PBEsol gives Na2Al2As3 (P21/c) (+1.2% biaxial strain in the (010) plane) (remark: without LO-TO splitting) a highest phonon wavenumber at q = 0 (without LO–TO splitting) of 369 cm^-1.
HSE12s+SOC predicts that Bi3O (P63/mcm) has a volume per atom of 24.1 Å³/atom.
PBEsol gives NbFe3 (Pm-3m) (on the lattice of VFe3) an average nearest-neighbour interatomic distance of 2.476 Å and an average of the 12 shortest interatomic distances from the Nb site of 2.476 Å.
HLE16 predicts that C18H4Cl4As4S4 (P-1) (remark: doubtful) has an electron effective mass of 6.03 m_e.
HSE06 predicts that LaPtSbO6 (P312) has a computed band gap Eg of 4.12 eV.
WC predicts that ScInGe (Cmcm) has an electronic DOS in a window of about ±0.2 eV centered on the Fermi energy of 0.415 states/eV per atom.
PET-MAD-S 1.6 (machine-learned potential) predicts that LiZn2AlSe4 (I-4) (on the lattice of LiCd2AlSe4) has an elastic constant C44 of 29.12 GPa, a VRH Poisson's ratio of 0.189, a longitudinal acoustic velocity (polycrystalline average) of 3.988 km/s, a shear sound speed (polycrystalline) of 2.471 km/s and a θD from the mean sound velocity of 275.1 K.
PET-OMat-S (machine-learned potential) gives RhFeP2 (P21/m) a lowest zone-center optical phonon frequency (negative if imaginary) of 109.4 cm^-1.
r²SCAN gives Ga6P2AsSb3 (P3m1) (-1% biaxial strain in the (0001) plane) a strain-induced change in total energy of 2.456 meV atom⁻¹ and a mean biaxial stress (tension positive) of -1.521 GPa.
r²SCAN gives BaCuZn2 (Cmcm) (+0.75% uniaxial strain along [100]) an electronic DOS in a window of about ±0.2 eV centered on the Fermi energy of 0.470 states/eV per atom, a strain-induced change in total energy of 0.367 meV atom⁻¹ and an applied uniaxial stress (σ > 0 for tension) of 0.467 GPa.
PET-OMat-S (machine-learned potential) gives TaAu5 (P4/mmm) a lowest zone-center optical phonon frequency (negative if imaginary) of 30.65 cm^-1.
SevenNet-l3i5 (machine-learned potential) gives AgNi3Au3In3 (P3m1) a volume per atom of 18.4 Å³/atom.
PBEsol predicts that Sn2Cu5S7 (C2) (-1.2% biaxial strain in the (100) plane) has an electronic DOS in a window of about ±0.4 eV centered on the Fermi energy of 0.345 states/eV per atom, a strain-induced change in total energy of 1.752 meV atom⁻¹ and a mean biaxial stress (tension positive) of -1.138 GPa.
r²SCAN predicts that Ti5WCu4 (P4/mmm) (on the lattice of Ti5WRu4) has a magnetic moment of 0.31 μB per atom.
PBEsol gives LaErLi2Si2 (P-3m1) (on the lattice of LaErCu2Si2) an electronic DOS in a window of about ±0.2 eV centered on the Fermi energy of 1.441 states/eV per atom, a spin polarisation near the Fermi level of -81.77 % and a maximum local spin moment of 2.656 μB.
SCAN+rVV10 gives TiMn2 (Fd-3m) (spins up-up-down-down) a magnetic moment of 0.00 μB per atom.